Formula  Symmetry  Functional  Result
Fr2LiCeBr6  Fm-3m  r²SCAN+U  electrons per atom (filled shells, Ce 5d) 1.7; electrons per atom (filled shells, Ce 4f) 1.2; band centre from the valence band top (filled shells, Ce 4f) -0.16 eV; electrons per atom (filled shells, Br 4p) 5.6; band centre from the valence band top (filled shells, Br 4p) -2.31 eV
Nb3Mn2Co7  R-3m  r²SCAN  site moments (Mn) 3.06 μB